First-principles data

Task: estimate the r2SCAN result for SrPt (Pnma).
Answer: volume 26 Å³/atom

Task: estimate the r2SCAN result for Al3RhSc2 (R-3m).
Answer: volume 17 Å³/atom

Q: What does r2SCAN+U give for CuNiO4Rb2 (Fdd2)?
A: The volume is 21 Å³/atom.

Task: estimate the r2SCAN result for CuLa8Zn2 (C2/m).
Answer: volume 30 Å³/atom

Task: estimate the r2SCAN result for AlCu2SiY (I4mm).
Answer: volume 16 Å³/atom

Q: What does r2SCAN+rVV10 give for AgMnSrTe3 (P2_1/m)?
A: The volume is 28 Å³/atom.

Q: What does r2SCAN give for HfNbNi6 (P-6m2)?
A: The volume is 12 Å³/atom.

Task: estimate the r2SCAN result for Co2La6Mg (Immm).
Answer: volume 29 Å³/atom

Q: What does r2SCAN+rVV10 give for K2CeSnSe4 (P2/m)?
A: The volume is 30 Å³/atom.

Q: What does r2SCAN+U+rVV10 give for TlCu(CO3)(OH) (P63/m)?
A: The volume is 13 Å³/atom.

Q: What does r2SCAN give for N2Zr3 (R-3m)?
A: The volume is 15 Å³/atom.

Q: What does r2SCAN+rVV10 give for Cl6K2LaTl (P2_1/c)?
A: The volume is 32 Å³/atom.